r²SCAN ΔSCF gives an O atom (neighbours Zn at 1.97 Å (which has 4 O), Zn at 1.97 Å (4 O), Ga at 2.00 Å (5 O), Zn at 2.08 Å (4 O); 2.56 Å from the defect) at an O vacancy (charge +2; the missing O was bonded to 4 Zn; nearest metals Zn at 1.9 Å, Zn at 2.2 Å, Zn at 2.4 Å, Zn at 2.7 Å and Zn at 2.9 Å) in amorphous In-Ga-Zn oxide (In:Ga:Zn = 1:1:2) (remark: not checked against measurements; a learned potential made the glass; without the cell's charged background, about 0.2 eV higher per unit of positive charge) an O 1s core-level binding energy shift relative to the O average in the defect-free film of 0.31 eV.

LAK on r²SCAN geometries predicts that an O atom (bonded to 3 In and 1 Ga; 2.80 Å from the defect) at an O vacancy holding two H (charge +2; as one H on metal and a hydroxyl; the missing O was bonded to 2 In and 1 Ga; nearest metals Ga at 1.9 Å, In at 2.2 Å, In at 2.2 Å, In at 3.4 Å and In at 3.7 Å) in a-In-Ga-O (cation ratio In:Ga = 2:1) (remark: such values missed their lab check; a learned potential made the glass) has a C_Q (e²qQ/h) of ¹⁷O of -2.87 MHz.